- α-SnSe (space group Pnma): HSE06+BSE median of the energy distribution of optical transitions 2.873 eV
- BiSr₂SbO₂Te₃ (space group Cm): DFT-r2SCAN (remark: doubtful) directionally averaged hole effective mass (harmonic mean) 0.358 m0
- Sn₂SrTe₃ (space group P3̄m1): DFT-HSE06 C13 30.42 GPa, C33 63.67 GPa, C44 37.96 GPa, Poisson's ratio (Voigt–Reuss–Hill average) 0.242, vL (polycrystal) 3.594 km s⁻¹, transverse sound velocity vt of the polycrystalline aggregate 2.096 km s⁻¹
- Mg₄CsPAs₂ (space group P4/mmm): DFT (LDA) B0 33 GPa